{"formula": "trigonal GeSeSn2Te2", "sg": "P3m1", "case": "In(Sn) (6-fold site), 1 out of 8", "xc": "GGA-PBE", "unit cell dimension a [Å]": 4.297, "c-axis lattice parameter [Å]": 11.08, "mean dopant–neighbour distance over the 6 closest atoms [Å]": 3.202, "relative change in mean atomic volume [%]": -0.946}
{"formula": "CNb2S MAX phase", "case": "B(C), 1 out of 8", "xc": "GGA-PBEsol", "unit cell dimension a [Å]": 3.271, "c-axis lattice parameter [Å]": 11.57, "mean dopant–neighbour distance over the 6 closest atoms [Å]": 2.240, "relative change in mean atomic volume [%]": 0.435}
{"formula": "hexagonal C2SiTi", "sg": "P63mc", "xc": "GGA-PBEsol", "unit cell dimension a [Å]": 3.221, "c-axis lattice parameter [Å]": 10.29, "ρ_calc [g cm⁻³]": 3.591, "⟨dNN⟩ [Å]": 1.914, "shortest interatomic distance [Å]": 1.877}
{"formula": "rhombohedral manganese metagermanate", "sg": "R3c", "xc": "GGA-PBE", "unit cell dimension a [Å]": 5.189, "c-axis lattice parameter [Å]": 13.33}
{"formula": "orthorhombic GeSi3Sn2", "sg": "Imm2", "xc": "r²SCAN", "unit cell dimension a [Å]": 4.097, "b lattice parameter [Å]": 4.129, "c-axis lattice parameter [Å]": 17.70, "ρ_calc [g cm⁻³]": 4.374, "⟨dNN⟩ [Å]": 2.481, "minimum pair distance r_min (H atoms omitted) [Å]": 2.417}
{"formula": "Ni3Al5", "sg": "P4/mmm", "case": "Au substituting for Ni (site 2 of 3), 16.7% Au", "xc": "GGA-PBEsol", "unit cell dimension a [Å]": 3.895, "c-axis lattice parameter [Å]": 7.018, "mean dopant–neighbour distance over the 12 closest atoms [Å]": 2.792, "relative change in mean atomic volume [%]": 4.600}
{"formula": "scandium(III) nitride", "case": "(001) film, thickness ≈ 14 Å", "xc": "GGA-PBE", "unit cell dimension a [Å]": 3.195, "⟨dNN⟩ [Å]": 2.209, "thickness t measured between outermost atomic centres [Å]": 11.16}
{"formula": "PbSn4Te5", "sg": "I4/mmm", "case": "Sb substituting for Sn (site 2 of 2), 12.5% Sb", "xc": "r²SCAN", "remark": "doubtful: the cells may differ in a second way, such as a distortion that only some of them made, so their differences needn't come from the stated change", "unit cell dimension a [Å]": 4.516, "c-axis lattice parameter [Å]": 32.42, "mean dopant–neighbour distance over the 6 closest atoms [Å]": 3.190, "relative change in mean atomic volume [%]": 0.447}